Computed values

Task: estimate the LDA result for a tin-for-phosphorus substitution (SnP) (site 1 of 8) in ordered Ga0.625Al0.375P in Pm (1 in 16) (remark: doubtful: the moment doesn't fit the electron count, so bands are partly filled on this k-mesh).
Answer: net magnetic moment of the simulation cell (spin only) 0.556 Bohr magnetons and largest on-site spin moment 0.132 Bohr magnetons

Q: What does GGA-PBEsol give for the neutral selenium self-interstitial (Se_{i}) in Li2MnSnSe4 in I-4 (32-atom cell)?
A: The net magnetic moment of the simulation cell (spin only) is 0.000 Bohr magnetons and the largest on-site spin moment is 4.147 Bohr magnetons.

Q: What does r²SCAN give for an indium-for-titanium substitution (InTi) in baddeleyite-type TiO2 in P21/c (1 in 8)?
A: The net magnetic moment of the simulation cell (spin only) is 0.975 Bohr magnetons and the largest on-site spin moment is 0.152 Bohr magnetons.

Task: estimate the TASK result for a boron-for-silicon substitution (BSi) in SiWO5 in C2/c (1 in 4).
Answer: net magnetic moment of the simulation cell (spin only) 1.003 Bohr magnetons and largest on-site spin moment 0.118 Bohr magnetons

Q: What does r²SCAN give for a neutral O vacancy (site 1 of 2) in Sr2MnAsO6 in I4/m (40-atom cell)?
A: The net magnetic moment of the simulation cell (spin only) is 18 Bohr magnetons and the largest on-site spin moment is 3.871 Bohr magnetons.

Q: What does GGA-PBEsol give for a silicon-for-antimony substitution (SiSb) (site 4 of 4) in ordered Ga0.375Al0.625As0.5Sb0.5 in R3m (1 in 12) (remark: doubtful: it relaxed to a cell whose proportions differ from the given one's by over 8%)?
A: The net magnetic moment of the simulation cell (spin only) is 0.222 Bohr magnetons and the largest on-site spin moment is 0.030 Bohr magnetons.

Q: What does GGA-PBEsol give for a neutral antimony vacancy (VSb) (site 3 of 3) in ordered Ga0.25Al0.75As0.25Sb0.75 in P3m1 (32-atom cell) (remark: doubtful)?
A: The net magnetic moment of the simulation cell (spin only) is 0.333 Bohr magnetons and the largest on-site spin moment is 0.041 Bohr magnetons.

Task: estimate the GGA-PBEsol result for a carbon-for-oxygen substitution (CO) (next to 1 Al and 1 Si) in sillimanite (Al2SiO5) (1 in 20).
Answer: net magnetic moment of the simulation cell (spin only) 2 Bohr magnetons and largest on-site spin moment 0.925 Bohr magnetons

Task: estimate the HSE result for a neutral palladium vacancy (Vac_{Pd}) (site 2 of 5) in VCrPd14 in P4/mmm (32-atom cell) (remark: doubtful).
Answer: net magnetic moment of the simulation cell (spin only) 5.355 Bohr magnetons

Q: What does revPBE0 give for Pb substituting for Ga in KGaPo2 in I4/mcm (1 in 8) (remark: doubtful)?
A: The net magnetic moment of the simulation cell (spin only) is 1 Bohr magnetons.

Q: What does LDA give for a lead-for-aluminum substitution (PbAl) (site 2 of 2) in ordered Ga0.75Al0.25As in R3m (1 in 6) (remark: doubtful)?
A: The net magnetic moment of the simulation cell (spin only) is 0.350 Bohr magnetons and the largest on-site spin moment is 0.071 Bohr magnetons.

Q: What does r²SCAN give for a neutral bismuth vacancy (VBi) in YCd2BiO6 in R3 (40-atom cell)?
A: The net magnetic moment of the simulation cell (spin only) is 5 Bohr magnetons and the largest on-site spin moment is 0.833 Bohr magnetons.

Q: What does SCAN give for a neutral nitrogen vacancy (VN) in Al4NP2As in Pmm2 (32-atom cell)?
A: The net magnetic moment of the simulation cell (spin only) is 1 Bohr magnetons and the largest on-site spin moment is 0.049 Bohr magnetons.

Task: estimate the GGA-PBEsol result for a scandium-for-barium substitution (ScBa) in Ba2LaRuO6 in R-3 (1 in 6) (remark: not the ground state).
Answer: net magnetic moment of the simulation cell (spin only) 8 Bohr magnetons and largest on-site spin moment 1.517 Bohr magnetons

Q: What does r²SCAN+rVV10 give for an aluminum-for-thallium substitution (AlTl) in Na2TlFeO4 in P2/m (1 in 4)?
A: The net magnetic moment of the simulation cell (spin only) is 0.000 Bohr magnetons and the largest on-site spin moment is 4.043 Bohr magnetons.

Q: What does r²SCAN give for an arsenic-for-selenium substitution (AsSe) (next to 3 Bi) in Ca2Bi2Se5 in P-3m1 (5% As) (remark: doubtful: the moment doesn't fit the electron count, so bands are partly filled on this k-mesh)?
A: The net magnetic moment of the simulation cell (spin only) is 0.556 Bohr magnetons and the largest on-site spin moment is 0.109 Bohr magnetons.

Q: What does r²SCAN+D3(BJ) give for a tin-for-gallium substitution (SnGa) (site 1 of 2) in Ga2PbBr6 in R3 (1 in 8)?
A: The net magnetic moment of the simulation cell (spin only) is 1 Bohr magnetons and the largest on-site spin moment is 0.245 Bohr magnetons.

Task: estimate the GGA-PBEsol result for the neutral fluorine self-interstitial (F_{i}) in Cs3TeO4F in P-43m (36-atom cell).
Answer: net magnetic moment of the simulation cell (spin only) 1 Bohr magnetons and largest on-site spin moment 0.492 Bohr magnetons

Q: What does r²SCAN+D3(BJ) give for a neutral lutetium vacancy (VLu) (site 2 of 2) in ordered LuTa0.5Nb0.5O4 in P2 (24-atom cell)?
A: The net magnetic moment of the simulation cell (spin only) is 3 Bohr magnetons and the largest on-site spin moment is 0.566 Bohr magnetons.

Task: estimate the TM result for Ga substituting for Sn in RbCrSnSe4 in Pm (1 in 4).
Answer: net magnetic moment of the simulation cell (spin only) 11 Bohr magnetons and largest on-site spin moment 2.941 Bohr magnetons

Task: estimate the vdW-DF result for a manganese-for-zinc substitution (MnZn) in ordered Mg0.5Zn0.5O in I-42d (under +0.75% of biaxial strain in the (001) plane, 1 in 8).
Answer: net magnetic moment of the simulation cell (spin only) 5 Bohr magnetons and largest on-site spin moment 4.369 Bohr magnetons

Task: estimate the LDA result for a nitrogen-for-oxygen substitution (NO) (site 2 of 3) in BaWO4 in P21/m (1 in 16).
Answer: net magnetic moment of the simulation cell (spin only) 1 Bohr magnetons and largest on-site spin moment 0.597 Bohr magnetons

Q: What does DD-PBE0 give for a neutral potassium vacancy (VK) (site 2 of 2) in K4Ag2SbBi in Amm2 (32-atom cell) (remark: doubtful)?
A: The net magnetic moment of the simulation cell (spin only) is 1 Bohr magnetons.

Q: What does BEEF-vdW give for a neutral Ag-on-Ce antisite in CeAgAs2 in P4/nmm (32-atom cell)?
A: The net magnetic moment of the simulation cell (spin only) is 1.018 Bohr magnetons and the largest on-site spin moment is 0.337 Bohr magnetons.